Compound  Symmetry  Case  Method  Result
LiPd3In4  Im-3m, No. 229  -  DFT (r2SCAN)  density 9.29 g/cc; energy above the convex hull of competing phases 61 meV atom⁻¹; cohesive energy of the solid 3.44 eV/atom; N(EF) 0.28 per eV per atom
Bi4Ru6O19  R3, No. 146  no spin  DFT (r2SCAN)  density 8.01 g/cc; cohesive energy of the solid 4.61 eV/atom; N(EF) 0.387 per eV per atom